DFT results

near-interface Si dangling bond with three C back-bonds at SiO₂/4H-SiC(11̄00), 0.2 Å into the 4H-SiC from interface 1, total charge 0, reaction: Si• + HF → Si-F + H; HISS (remark: one path at one site in one model; the released atom ends up bonded, not free; a higher saddle may be missing; not checked against measurements); energy of the transition state relative to the neutral dangling bond alone and HF in the gas 0.69 eV